DFT results

Calculations on magnesite (MgCO3) in R-3c (+3.6% uniaxial strain along [11-20], other dimensions held) with DFT-PBE yield a ⟨dNN⟩ of 1.466 Å, a smallest first-neighbour distance of magnesium of 2.124 Å and a longest Mg bond length in the first coordination shell of 2.195 Å. With DFT-r2SCAN, we obtain for monoclinic Al1 In3 N6 Sc2 in No. 12 (+1.12% shear strain between [100] and [010]) a ⟨dNN⟩ of 2.182 Å, a smallest first-neighbour distance of scandium of 2.221 Å and a longest Sc bond length in the first coordination shell of 2.265 Å.